Computed values

Within DFT-PBEsol, a neutral oxygen vacancy (Vac_O) (site 7 of 8) in Ti3VO8 in #1 (36-atom simulation cell) is found to have a net spin moment of the cell of 5 μB and a largest spin moment on one atom of 1.059 μB.

Within DFT-r2SCAN, lead on the potassium site (PbK) in rock-salt KI (site fraction 1/16) is found to have a net spin moment of the cell of 0.996 μB and a largest spin moment on one atom of 0.326 μB.